crystal, symmetry, system, functional, result
Mn4GaC2As(11-20) surface, "P-6m2, No. 187", thickness t = 5.8 Å, PBEsol, mean distance to the nearest neighbour 2.034 Å; distance between the film's outermost nuclei 5.230 Å; shortest distance between two atoms 1.857 Å
ScGeTe3, "P2_1/m, No. 11", "two-dimensional crystal, number of layers: 1", r2SCAN+rVV10, mean distance to the nearest neighbour 2.778 Å; height between the outermost atoms 7.004 Å; lattice constant a 3.936 Å; lattice constant b 7.276 Å